Computed values

Calculations on a substitutional Sn impurity at the S site in GeS2 (#137) (1 in 16) with PET-OMat-S (machine-learned potential) (remark: doubtful: it includes the strain energy of another functional's geometry) yield a substitution energy of 0.78 eV.
With PET-OMat-S+D3(BJ) (machine-learned potential), we obtain for a substitutional Ti impurity at the Zr site in ZrAg2Rb2S2Se2 (#5) (1 in 4) a substitution energy of 0.47 eV.
With HSE06, we obtain for a substitutional Zr impurity at the Hf site in HfScP2 (#141) (1 in 8) a substitution energy of -0.27 eV.
Calculations on a substitutional Pb impurity at the Sn site in orthorhombic SnPd2 (1 in 8) with LDA (remark: doubtful: it includes the strain energy of another functional's geometry) yield a substitution energy of 1.03 eV.
With SOGGA, we obtain for Hf substituting for Zr in ZrPdNiSn (F-43m) (1 in 8) (remark: doubtful: it includes the strain energy of another functional's geometry) a substitution energy of 0.06 eV.
Calculations on a substitutional Ge impurity at the Al site (next to 4 Pt) in Al3CuPt2 (#115) (1 in 12) with PET-MAD-S 1.6 (machine-learned potential) yield a substitution energy of 0.73 eV.
Calculations on a substitutional Sb impurity at the Ge site (5-fold site) in AlCu4Y2Ge3 (#21) (1 in 9) with r2SCAN yield a substitution energy of 0.18 eV.
With LDA, we obtain for a substitutional Ga impurity at the Pb site (next to 3 S and 3 Se) in Pb4S2SeTe (#166) (1 in 16) (remark: doubtful: it includes the strain energy of another functional's geometry) a substitution energy of 1.15 eV.
Calculations on Pd substituting for Sn in SnS2 (I41/amd) (1 in 8) with PBEsol yield a substitution energy of 0.40 eV.
With LDA, we obtain for a substitutional Ni impurity at the Zr site in ZrS3 (#11) (1 in 8) (remark: doubtful: it includes the strain energy of another functional's geometry) a substitution energy of 5.95 eV.
With r2SCAN, we obtain for a substitutional Cu impurity at the Zn site (site 1 of 6) in Zn6Mg2S7Se (#8) (1 in 12) a substitution energy of 1.96 eV.
Calculations on Ca substituting for La (17-fold site) in La3Ru2Zn9 (C2/m) (1 in 6) with r2SCAN yield a substitution energy of 0.56 eV.
Calculations on a substitutional Cd impurity at the In site in GaInPd2 (#194) (1 in 8) with HSE06 (remark: doubtful) yield a substitution energy of 0.48 eV.
Calculations on Ti substituting for Y in MgYCu2 (Fm-3m) (1 in 8) with BEEF-vdW (remark: doubtful: it includes the strain energy of another functional's geometry) yield a substitution energy of 0.64 eV.
Calculations on a substitutional Al impurity at the Cu site in CuBa2O3 (#71) (1 in 5) with PET-OMAD-S (machine-learned potential) yield a substitution energy of -3.72 eV.
With BEEF-vdW, we obtain for Co substituting for Mn in MnAu5Al (P4/mmm) (1 in 4) (remark: doubtful: it includes the strain energy of another functional's geometry) a substitution energy of 1.21 eV.
Calculations on Mn substituting for Ga (next to 4 N) in Ga3N2As (P63mc) (1 in 24) with LDA (remark: doubtful: it includes the strain energy of another functional's geometry) yield a substitution energy of 1.10 eV.
With r2SCAN, we obtain for a substitutional Hf impurity at the Ti site in SnCuRhTi (#216) (1 in 8) a substitution energy of -0.13 eV.
Calculations on Si substituting for Ga in NbCr4Ga (F-43m) (1 in 4) with AM05 yield a substitution energy of -0.39 eV.
Calculations on Zn substituting for Pt in WPt4 (C2/m) (1 in 24) with r2SCAN yield a substitution energy of -0.67 eV.
Calculations on a substitutional Sb impurity at the Si site (4-fold site) in NiZr2Si2 (#12) (1 in 12) with BEEF-vdW (remark: doubtful: it includes the strain energy of another functional's geometry) yield a substitution energy of 1.33 eV.
Calculations on a substitutional In impurity at the Fe site in D019 SnFe3 (#194) (1 in 18) with PBEsol yield a substitution energy of 1.61 eV.
With PBEsol, we obtain for a substitutional C impurity at the N site in La3NTe3 (#12) (1 in 4) a substitution energy of 3.85 eV.
Calculations on a substitutional Ge impurity at the Nb site in Au2Nb (#191) (1 in 9) with PBEsol (remark: doubtful) yield a substitution energy of 1.35 eV.